Mg<sub>5</sub>STe<sub>4</sub> (I-4m2) by r²SCAN -> length of lattice vector a 4.483 angstrom, cell length c 31.05 angstrom, ρ<sub>calc</sub> 3.534 g/cc, nearest-neighbor distance averaged over all atoms 2.705 angstrom
TlAlMo<sub>2</sub>O<sub>8</sub> (thallium aluminum molybdate) (P-3m1) by GGA-PBEsol (remark: without LO-TO splitting) -> top zone-centre optical mode 995 1/cm